Calculated properties

rev-vdW-DF2 run on SiHBr3* → SiHBr2* + Br* on the Si-terminated tetragonal MoSi2(112) surface finished: Si-Br distance in the transition state (breaking bond) = 2.38 Å, magnitude of the transition state's imaginary frequency (rigid slab) = 114 cm-1, net Bader charge on the adsorbate in the transition state = -0.23 e, zero-point correction to the forward barrier = -0.06 eV
rev-vdW-DF2 run on cleavage of bromine from surface-bound SiBr2CH3, with SiBrCH3 and Br both staying adsorbed, on TaSi2(10-12) terminated by silicon finished: Si-Br distance in the transition state (breaking bond) = 2.79 Å, magnitude of the transition state's imaginary frequency (rigid slab) = 8 cm-1, net Bader charge on the adsorbate in the transition state = -0.52 e, zero-point correction to the forward barrier = 0.00 eV
rev-vdW-DF2 run on cleavage of bromine from surface-bound SiBr3Cl, with SiBr2Cl and Br both staying adsorbed, on NbSi2(10-12) terminated by silicon finished: Si-Br distance in the transition state (breaking bond) = 2.37 Å, magnitude of the transition state's imaginary frequency (rigid slab) = 78 cm-1, net Bader charge on the adsorbate in the transition state = -0.23 e, zero-point correction to the forward barrier = -0.02 eV
rev-vdW-DF2 run on the reaction SiBr2N(CH3)2* → SiBrN(CH3)2* + Br* on Si-terminated C54-TiSi2(111) finished: Si-Br distance in the transition state (breaking bond) = 3.03 Å, magnitude of the transition state's imaginary frequency (rigid slab) = 80 cm-1, net Bader charge on the adsorbate in the transition state = -0.84 e, zero-point correction to the forward barrier = -0.02 eV
rev-vdW-DF2 run on the reaction SiH2Br* → SiH2* + Br* on Si-terminated Mo3Si(110) finished: Si-Br distance in the transition state (breaking bond) = 2.65 Å, magnitude of the transition state's imaginary frequency (rigid slab) = 29 cm-1, net Bader charge on the adsorbate in the transition state = -0.51 e, zero-point correction to the forward barrier = -0.01 eV
rev-vdW-DF2 run on the reaction SiBr* → Br* + Si* on Mo(321) (remark: the saddle is mainly another motion than the bond's breaking) finished: Si-Br distance in the transition state (breaking bond) = 2.32 Å, magnitude of the transition state's imaginary frequency (rigid slab) = 41 cm-1, net Bader charge on the adsorbate in the transition state = -0.46 e, zero-point correction to the forward barrier = -0.01 eV